First-principles data

1. hexagonal NbRuGe [#187]: DFT (r2SCAN) DOS near E_F (about ±0.4 eV) 0.504 states/eV per atom